| Formula | Symmetry | Functional | Result |
|---|---|---|---|
| triclinic Ac<sub>2</sub>AsO<sub>2</sub> | P-1, triclinic | r2SCAN meta-GGA | Ac 6d PDOS per atom integrated over occupied states 1.3; actinium 6d band centre (filled states only, valence band top at zero) -2.97 eV; Ac 5f PDOS per atom integrated over occupied states 0.4; actinium 5f band centre (filled states only, valence band top at zero) -2.60 eV; As 4s PDOS per atom integrated over occupied states 1.6; arsenic 4s band centre (filled states only, valence band top at zero) -9.39 eV |
| orthorhombic V<sub>2</sub>PdPt<sub>5</sub> | Pbam, orthorhombic | r2SCAN meta-GGA | V magnetic moment 1.65 μB; Pd magnetic moment -0.10 μB |
| Ba2Se3 | Cmc21 | r2SCAN+rVV10 | mean atomic volume 32.6 Å³/atom |
| triclinic Fe<sub>3</sub>(SO<sub>4</sub>)<sub>2</sub>(OH)<sub>5</sub>·2H<sub>2</sub>O | P1, triclinic | r2SCAN+U+rVV10 | average Bader charge of Fe 2.01 e; average Bader charge of H 0.64 e; average Bader charge of S 4.09 e; average Bader charge of O -1.33 e |
| tetragonal NiPt<sub>4</sub>Cu | P4/mmm, tetragonal | r2SCAN meta-GGA | Ni 3d PDOS per atom integrated over occupied states 8.7; DOS-weighted average of E − E<sub>F</sub> over occupied Ni 3d states -2.29 eV; Pt 5d PDOS per atom integrated over occupied states 9.0; DOS-weighted average of E − E<sub>F</sub> over occupied Pt 5d states -3.31 eV; Cu 3d PDOS per atom integrated over occupied states 9.7; DOS-weighted average of E − E<sub>F</sub> over occupied Cu 3d states -2.40 eV |
| hexagonal Hf<sub>4</sub>GaSnN<sub>2</sub> | P-6m2, hexagonal | r2SCAN meta-GGA | elastic shear modulus 97.3 GPa; tensile modulus 244 GPa; Poisson's ratio σ 0.26; density ρ 12.1 g cm⁻³; bulk modulus 166 GPa; universal anisotropy index A^U 0.12 |
| rhombohedral Na<sub>2</sub>HfWO<sub>6</sub> | R-3, rhombohedral | r2SCAN meta-GGA | energy offset between the first and second valence bands 0.00 eV |
| tetragonal Ti<sub>3</sub>V<sub>2</sub>Zn | P4/mmm, tetragonal | r2SCAN meta-GGA | ΔE<sub>f</sub> -0.13 eV atom⁻¹ |